Simulation summary

Q: What does r²SCAN+rVV10 give for C13H18N4O2 in P-1, #2?
A: The effective mass of electrons is 9.50 m_e.

Q: What does r2SCAN give for Ba8Rh3Ag2 in C2/m, #12?
A: The electric field gradient Vzz at Ag is 2.05 ×10²¹ V/m² and the Ag quadrupolar asymmetry parameter ηQ is 0.79.

Q: What does r²SCAN+rVV10 give for K8PbTe6 in I-42m, #121?
A: The (ρλ)_max (worst transport axis) is 175 ×10⁻¹⁶ Ω m².

Q: What does r²SCAN+rVV10 give for Rb2CaEuP2 in P-4m2?
A: The average volume per atom is 33.6 Å3/atom.